{"formula": "CH3C(C)C(CH2)CH3* + O* → CH3C(C)C(CH)CH3* + OH* step on the (0001) surface of Ru", "xc": "rev-vdW-DF2", "C–H distance in the transition state, breaking bond [Å]": 1.49, "H-O bond length in the transition state (forming bond) [Å]": 1.33, "ν_imag of the transition state (magnitude, slab frozen) [cm^-1]": 1557, "Bader charge on the adsorbate in the transition state (net) [e]": -1.41, "ZPE correction to Ea,fwd [eV]": -0.16}